According to DFT-r2SCAN, LiTb3SnTe3 [Pm-3m, #221] has a density of 6.93 g/cm^3, an energy above the convex hull of competing phases of -16 meV/atom and an electronic DOS g(EF) of 0.04 per eV per atom.
At the DFT-PBE level, BaPt3B2 [P6/mmm, #191] shows a density of 13.44 g/cm^3, an energy above the convex hull of competing phases of 186 meV/atom, a crystal binding energy relative to isolated atoms of 5.54 eV/atom and an electronic DOS g(EF) of 0.39 per eV per atom.
At the vdW-DF3-opt2 level, CaSnS2 [R-3m, #166] shows a density of 3.87 g/cm^3.
According to r2SCAN+rVV10, CsBrCl4 [I4/mcm, #140] has a density of 2.80 g/cm^3, an energy above the convex hull of competing phases of 103 meV/atom and a crystal binding energy relative to isolated atoms of 2.11 eV/atom.
According to DFT-r2SCAN, Zr5Ir3N [I4/mcm, #140] has a density of 10.62 g/cm^3, an energy above the convex hull of competing phases of 176 meV/atom, a crystal binding energy relative to isolated atoms of 7.04 eV/atom and an electronic DOS g(EF) of 0.66 per eV per atom.
According to DFT-r2SCAN, ZrNiP [Pnma, #62] has a density of 7.11 g/cm^3, an energy above the convex hull of competing phases of 62 meV/atom, a crystal binding energy relative to isolated atoms of 5.77 eV/atom and an electronic DOS g(EF) of 0.45 per eV per atom.
According to DFT-r2SCAN, Mo5N6 [P63/mcm, #193] has a density of 8.16 g/cm^3, a crystal binding energy relative to isolated atoms of 5.64 eV/atom and an electronic DOS g(EF) of 0.05 per eV per atom.
At the DFT (LDA) level, ScB [R-3m] shows a density of 3.55 g/cm^3 and an electronic DOS g(EF) of 0.79 per eV per atom.
At the DFT-r2SCAN level, Tb4Si3O12 [I-43d, #220] shows a density of 6.09 g/cm^3.
At the r2SCAN+rVV10 level, KSbTe2 [R-3m, #166] shows a density of 4.91 g/cm^3, an energy above the convex hull of competing phases of -15 meV/atom and a crystal binding energy relative to isolated atoms of 2.78 eV/atom.
At the DFT-r2SCAN level, CuBe4As3 [Ibca, #73] shows a density of 4.60 g/cm^3, an energy above the convex hull of competing phases of 83 meV/atom and a crystal binding energy relative to isolated atoms of 3.57 eV/atom.
According to DFT-r2SCAN, TaOsSb [F-43m, #216] has a density of 13.78 g/cm^3 and a crystal binding energy relative to isolated atoms of 6.55 eV/atom.
At the r2SCAN+rVV10 level, Zr2NCl2 [P-3m1] shows a density of 4.97 g/cm^3, an energy above the convex hull of competing phases of -3 meV/atom, a crystal binding energy relative to isolated atoms of 5.91 eV/atom and an electronic DOS g(EF) of 0.21 per eV per atom.
According to DFT-r2SCAN, Zr4PdCd [P4/mmm] has a density of 7.59 g/cm^3, an energy above the convex hull of competing phases of 1 meV/atom, a crystal binding energy relative to isolated atoms of 4.96 eV/atom and an electronic DOS g(EF) of 0.72 per eV per atom.
At the r2SCAN+rVV10 level, Zn7Sb2 [R-3m, #166] shows a density of 6.81 g/cm^3, an energy above the convex hull of competing phases of 261 meV/atom, a crystal binding energy relative to isolated atoms of 1.69 eV/atom and an electronic DOS g(EF) of 0.37 per eV per atom.
At the optB86b-vdW level, AlO(OH) [Pmn21, #31] shows a density of 3.48 g/cm^3 and an energy above the convex hull of competing phases of 21 meV/atom. Measurements on AlO(OH) (Pmn21) find a density of 3.533 g/cm³ (δ).
At the r2SCAN+rVV10 level, Ca2AsI [R-3m, #166] shows a density of 3.85 g/cm^3, an energy above the convex hull of competing phases of -60 meV/atom and a crystal binding energy relative to isolated atoms of 3.89 eV/atom.
According to r2SCAN+D4, LiYbCl3 [Cmcm, #63] has a density of 4.68 g/cm^3 and an energy above the convex hull of competing phases of 6 meV/atom.
At the r2SCAN+rVV10 level, H2SeO4 [P-4] shows a density of 2.95 g/cm^3, an energy above the convex hull of competing phases of 59 meV/atom and a crystal binding energy relative to isolated atoms of 3.42 eV/atom. In the lab, H2SeO4 (P212121) shows a density of 3 g/cm³.
At the r2SCAN+rVV10 level, B2TeO6 [P-3, #147] shows a density of 4.32 g/cm^3 and a crystal binding energy relative to isolated atoms of 5.42 eV/atom.
According to DFT-r2SCAN, K4B5N5F4 [Pc, #7] has a density of 2.37 g/cm^3, an energy above the convex hull of competing phases of 49 meV/atom and a crystal binding energy relative to isolated atoms of 5.45 eV/atom.
According to r2SCAN+rVV10, MgGeN2 [I-42d, #122] has a density of 4.45 g/cm^3, an energy above the convex hull of competing phases of 26 meV/atom and a crystal binding energy relative to isolated atoms of 4.63 eV/atom. Experiment gives MgGeN2 (Pna21) a density of 4.41 g/cm³ (X-ray density, X-ray powder diffraction).
According to DFT-r2SCAN, NbSiO3(PO4) [P21, #4] has a density of 2.95 g/cm^3, an energy above the convex hull of competing phases of 59 meV/atom and a crystal binding energy relative to isolated atoms of 6.17 eV/atom.
According to DFT-r2SCAN, LaVCrB6 [Imm2, #44] has a density of 5.74 g/cm^3, an energy above the convex hull of competing phases of 43 meV/atom, a crystal binding energy relative to isolated atoms of 6.07 eV/atom and an electronic DOS g(EF) of 0.40 per eV per atom.